Calculated properties

According to DD-r2SCAN, Na at the Ca position (Na_{Ca}) in α-calcium difluoride (net spin 2 μB at charge +1 and 1 μB at charge 0) (remark: the carrier changes its orbital on the way; one vibration describes it poorly; from an extrapolated curve; such barriers missed their lab check, and real ones can be far lower) has a hole capture barrier E_b (classical, CCD, initial charge state q = 0) of 0.00 eV.
At the r2SCAN+rVV10 on rev-vdW-DF2 geometries level, an ordered monolayer of the phosphonic acid C18H39O3P (R-PO(OH)2 → RPO3H* + ½ H2, R = octadecyl) on bare ZrN(100) (4.77 molecules per nm², 1 per cell) (remark: this kind of calculation missed its lab check; such changes were mostly too negative) shows a WF shift vs. uncoated substrate of 0.29 eV.
According to HSE06 (relaxed in HSE06) + transition-state theory with r2SCAN prefactors, amorphous indium lanthanum oxide (In:La = 5:1 in atomic ratio) with interstitial hydrogen (mean over sites) (remark: a learned potential made the glass; not checked against measurements; a larger cell would probably lower r2SCAN's barrier at some sites) has a log10 rate constant (s⁻¹) at 100 °C for transfer of H from metal to oxygen forming OH, lowest-barrier path, charge state -1 of -0.7, a log10 rate constant (s⁻¹) at 250 °C for transfer of H from metal to oxygen forming OH, lowest-barrier path, charge state -1 of 3.2 and a log10 rate constant (s⁻¹) at 400 °C for transfer of H from metal to oxygen forming OH, lowest-barrier path, charge state -1 of 5.4.
According to r2SCAN on r2SCAN+rVV10 geometries, a Ru atom (bonded to 5 C, and to 2 N and 2 Al of the surface) of adsorbed RuCp2 (with a ligand detached from its metal) on bare, unpassivated (10-10) AlN (coverage 1.08 per nm²) (remark: partly dissociated, with a bond stretched by over 18%) has an atoms-in-molecules (AIM) charge on Ru in the ground state of 0.57 e, a final-state partial charge on Ru from Bader analysis, including the charge of the core hole of 0.34 e and a ΔN_Bader of the adsorbate (core-hole state minus ground state, overestimates charge transfer) of 0.50.
At the DFT (PBEsol) level, the band of the symmetric C-H stretch of CH3 bonded to O (3 modes per cell) at the reacting site after the step O-H* + Si(nPr)(OMe)3 → O-Si(OMe)3* + C3H8 on amorphous SiO2 with 4.1 OH/nm² (1.5 nm² cell) (remark: such values missed their lab check in r2SCAN+rVV10; one small patch, and a learned potential made the glass; the product may have lower forms) shows an intensity-weighted harmonic frequency ΣI_iω_i/ΣI_i of 2938 cm-1.
At the r2SCAN+rVV10 level, wurtzite Al0.75Sc0.25N carrying Si on the cation sublattice at 4.17% site occupancy and C on the anion sublattice at 4.17% site occupancy (stress-free, one quasi-random Al34Sc12Si2C2N46 cell, uniform polarization reversal through the layered hexagonal structure) shows a cell volume per cation at the saddle point of 21.39 Å³, a (c/a)_TS of 1.297 and a theoretical bandgap energy (at the transition state) of 2.2 eV.
At the DFT (r2SCAN) level, tantalum trialuminide [I4/mmm] (D022 structure, in uniaxial strain normal to (110), lateral lattice held) shows a minimum acoustic wave modulus ρv_min² (18% strain in tension) of 18.0 GPa.
According to binary-encounter-Bethe (BEB) theory on G0W0 levels//ωB97X-D3(BJ), gaseous Si(O)Me2 (name: dimethyloxosilicon) (remark: not checked against measurements) has a total electron-impact ionization cross section at 12 eV of 0.273 Å², a total electron-impact ionization cross section at 15 eV of 1.19 Å², a total electron-impact ionization cross section at 20 eV of 3.72 Å², a total electron-impact ionization cross section at 30 eV of 7.34 Å², a total electron-impact ionization cross section at 50 eV of 10.3 Å² and a total electron-impact ionization cross section at 70 eV of 11.0 Å².
At the HSE06 on r2SCAN+rVV10 geometries level, monoclinic HfO2, space group P21/c, doped with lanthanum (6.25% of cation sites) and containing 1.56% compensating oxygen vacancies (clamped to the polar phase's (111) plane at +2% biaxial strain, in its own lowest orientation, one quasi-random Hf30La2O63 cell) (remark: not checked against measurements) shows an energy relative to the polar o-phase (Pca2_1) film of 7.0 meV per formula unit.
At the TASK on r2SCAN geometries level, GaN (P63mc) with Hg on 2.78% of the Ga sites (1.2×10²¹ cm⁻³) (periodic array of neutral dopants, at the undoped r2SCAN lattice, no spin-orbit coupling) (remark: not checked against measurements; its carriers are neither clearly free nor bound; the valence band edge is ill-defined) shows a doping-induced shift of the lowest level of the split valence band edge (minority spin) of -0.157 eV, a spectral weight of the lowest VBM-derived level (minority spin) of 60 %, a doping-induced energy shift of the second-lowest VBM sublevel, minority spin of 0.462 eV and a VBM spectral weight in the second lowest of its split levels (minority spin) of 35 %.
According to dielectric-dependent r2SCAN hybrid on r2SCAN geometries, Si_As at the Ga core of the vacancy-type Frank partial in gallium monoarsenide [F-43m] (Burgers vector 1/3⟨111⟩, line along ⟨110⟩, fault plane (111), lowest core structure found, one defect per 16.0 Å of line) (remark: the same calculation in r2SCAN missed its lab check in Si; includes the potential of a charged line, which depends on the cell) has a defect–dislocation interaction energy at defect charge q = -1, with attraction counted as positive of 0.26 eV.
According to optB88-vdW//rev-vdW-DF2, *CH2CH(O)CCH + *O → *CHCCH(CH)O + *OH on Rh(100) (remark: the same calculation in rev-vdW-DF2 missed its lab check) has a barrier height from the separately adsorbed reactants of 1.14 eV.
At the PBEsol on rescaled r2SCAN geometries level, I trapped at a vacancy of Ti in TiSi [Pnma] (remark: not checked against measurements; the lowest interstitial has a host atom off its site, which may take a high barrier to reach; in the undisturbed crystal it would dissolve less, bind to vacancies much more strongly and perhaps move faster; the small cell strains the interstitial, raising its energy) shows a common logarithm of the vacancy content per matrix atom that puts half of the I in I–vacancy complexes at 100 °C of -72.5, a common logarithm of the vacancy content per matrix atom that puts half of the I in I–vacancy complexes at 400 °C of -40.1 and a common logarithm of the vacancy content per matrix atom that puts half of the I in I–vacancy complexes at 800 °C of -25.1.
At the optB86b-vdW on r2SCAN geometries level, La on V's site in VN [P-6m2] (remark: not checked against measurements) shows a solution energy of La relative to bulk La and bulk V of 7.19 eV.
According to harmonic transition-state theory on optB88-vdW//rev-vdW-DF2, the reaction Cu(P(CH3)3)(acac)* → Cu(P(CH3)3)* + acac* on Al-terminated θ-CuAl2(001) precovered with 1.6 acac per nm² (1.83 nm² cell, acac: acetylacetonate) (remark: the same calculation in rev-vdW-DF2 missed its lab check on clean surfaces' barriers; the layer rearranges into a higher form than its reference, and a lower one may exist; any barrier to entering the layer is left out; only an estimate, as no saddle converged; may be too fast, as any rise to the separated fragments isn't counted) has a log10 of the probability of reaction per impinging gas molecule at 300 °C, provided the layer does not block it of 0.0.
According to DFT (r2SCAN), amorphous indium aluminum oxide (In:Al = 2:1 in atomic ratio) with interstitial hydrogen (remark: a learned potential made the glass; not checked against measurements; the RPA puts such levels lower in energy; some of its traps are shallow in r2SCAN, and may ionise in a larger cell) has a SD of the (+1/-1) CTL over sites of 0.21 eV and a standard deviation over sites of the transition level ε(+1/-1), including any exothermic hop at each charge of 0.20 eV.